At the HSE06 level, In_Si near the a-SiO2/a-InGaZnO4 interface (site in the amorphous SiO2 film, 0.9 Å off interface 2, CN = 4 (O)) (remark: one site in one model) shows a net spin magnetic moment in charge state 0 of 1 μB, an In–O bond length, the shortest bond of the In atom, in charge state 0 of 2.020 Å, an IAO charge of the In atom, charge state 0 of 1.35 e and a Hirshfeld spin on the main spin-bearing atom, O, q = 0 of 0.85 μB.